First-principles data

crystal; system; functional; remark; result
β-Si3N4(0001) with 6.0 NH2 and 6.0 NH per nm², after replacing 0.7 NH2 per nm² by Cl; 1.50 nm² cell; HSE06//r2SCAN+rVV10; -; "E_v of the slab's upper half relative to E_vac -5.26 eV; LUMO level of the upper half of the slab relative to vacuum -0.68 eV"
initially clean (100) surface of MgO after 5.7 O per nm² have each been replaced by 2 Cl; 1.41 nm² slab cell; HSE06//r2SCAN+rVV10; a rebuilt layer, which a real surface needn't reach; "E_v of the slab's upper half relative to E_vac -7.93 eV; LUMO level of the upper half of the slab relative to vacuum -2.23 eV"
AlN(10-10) slab, initially bare, with H surface coverage of 13.0 atoms per square nanometre; 0.93 nm² slab cell; HSE06//r2SCAN+rVV10; -; E_v of the slab's upper half relative to E_vac -7.93 eV
a rearranged form of amorphous InGaZnO4 with OH, after adsorbing 5.2 HCl per nm²; 1.16 nm² cell; HSE06//r2SCAN+rVV10; "a rebuilt layer, which a real surface needn't reach; one patch of a glass that a learned potential made"; "E_v of the slab's upper half relative to E_vac -8.40 eV; LUMO level of the upper half of the slab relative to vacuum -4.11 eV"
hydroxylated monoclinic HfO2(001) with 7.6 μ-OH per nm², after adsorbing 7.6 HCl/nm²; 1.05 nm² slab cell; HSE06//r2SCAN+rVV10; -; "E_v of the slab's upper half relative to E_vac -8.63 eV; LUMO level of the upper half of the slab relative to vacuum -3.29 eV"
hydroxylated bixbyite In2O3(111) (3.4 bridging OH nm⁻²) after exchange of 0.6 OH nm⁻² for Cl; 1.78 nm² slab cell; HSE06//r2SCAN+rVV10; -; "E_v of the slab's upper half relative to E_vac -6.80 eV; LUMO level of the upper half of the slab relative to vacuum -4.04 eV"
a rearranged form of α-cristobalite SiO2(101) with NH2, after replacing 1.2 NH2 per nm² by Cl; 1.63 nm² cell; HSE06//r2SCAN+rVV10; the surface is metastable, as it has a lower form; "E_v of the slab's upper half relative to E_vac -6.92 eV; LUMO level of the upper half of the slab relative to vacuum -0.81 eV"
rearranged form of bare β-Ga2O3(010), after replacing 2.9 O per nm² by S; 1.37 nm² slab cell; HSE06//r2SCAN+rVV10; -; "E_v of the slab's upper half relative to E_vac -7.41 eV; LUMO level of the upper half of the slab relative to vacuum -4.16 eV"
hydroxylated hexagonal La2O3(0001) (rearranged, surface OH) with 3.3 HCl/nm² adsorbed; 1.20 nm² slab cell; HSE06//r2SCAN+rVV10; a rebuilt layer, which a real surface needn't reach; "E_v of the slab's upper half relative to E_vac -7.62 eV; LUMO level of the upper half of the slab relative to vacuum -2.23 eV"
surface-fluorinated rutile SnO2(110) with F in terminal (4.7 nm⁻²) and bridging (4.7 nm⁻²) sites, plus 2 F in place of each of 1.6 O atoms per nm²; 1.29 nm² slab cell; r2SCAN+rVV10; "a rebuilt layer, which a real surface needn't reach; sensitive to the slab's thickness"; "E_v of the slab's upper half relative to E_vac -9.26 eV; LUMO level of the upper half of the slab relative to vacuum -7.43 eV"
hydroxylated α-Al2O3(0001) at 15.3 bridging OH per 100 Å², after replacing 5.1 OH per 100 Å² by Br; 1.37 nm² slab cell; r2SCAN+rVV10; a rebuilt layer, which a real surface needn't reach; "E_v of the slab's upper half relative to E_vac -7.46 eV; LUMO level of the upper half of the slab relative to vacuum -2.63 eV"
Si(110), with one H on each top Si atom, after adsorbing 1.6 HF per nm²; 1.25 nm² cell; r2SCAN+rVV10; "a rebuilt layer, which a real surface needn't reach; this method missed its lab check on level shifts"; "E_v of the slab's upper half relative to E_vac -5.22 eV; LUMO level of the upper half of the slab relative to vacuum -3.94 eV"
fluorinated monoclinic ZrO2(001), with 7.5 bridging F per nm², after adsorbing 3.7 HF per nm²; 1.07 nm² slab cell; r2SCAN+rVV10; -; "E_v of the slab's upper half relative to E_vac -8.44 eV; LUMO level of the upper half of the slab relative to vacuum -3.82 eV"
Si0.5Ge0.5(100)-(2×1) with one Cl per dimer atom, after F substitution of 6.5 Cl per nm²; 1.23 nm² slab cell; r2SCAN+rVV10; "a rebuilt layer, which a real surface needn't reach; one random arrangement of the alloy; this method missed its lab check on level shifts"; "E_v of the slab's upper half relative to E_vac -5.84 eV; LUMO level of the upper half of the slab relative to vacuum -5.21 eV"
F-exchanged hydroxylated wurtzite ZnO(0001) (initially 5.6 bridging OH per nm², 3.7 OH per nm² converted to F); 1.08 nm² slab cell; HSE06//r2SCAN+rVV10; the polar slab has an unscreened field; "E_v of the slab's upper half relative to E_vac -6.76 eV; LUMO level of the upper half of the slab relative to vacuum -3.83 eV"
HF/TiO2(110) (rutile, 2.6 molecules nm⁻² adsorbed on the clean surface); 1.15 nm² slab cell; r2SCAN+rVV10; "a rebuilt layer, which a real surface needn't reach; sensitive to the slab's thickness"; "E_v of the slab's upper half relative to E_vac -7.78 eV; LUMO level of the upper half of the slab relative to vacuum -5.22 eV"
GaN(0001) (initially 0.75 ML NH2 + 0.25 ML NH3 filling the Ga top sites) with 1.0 F atoms per nm² in place of NH2; 1.05 nm² slab cell; r2SCAN+rVV10; the polar slab has an unscreened field; "E_v of the slab's upper half relative to E_vac -5.48 eV; LUMO level of the upper half of the slab relative to vacuum -1.97 eV"
initially bare bixbyite Y2O3(111), after adsorbing 4.6 HCl per nm²; 1.94 nm² cell; r2SCAN+rVV10; a rebuilt layer, which a real surface needn't reach; "E_v of the slab's upper half relative to E_vac -6.93 eV; LUMO level of the upper half of the slab relative to vacuum -2.31 eV"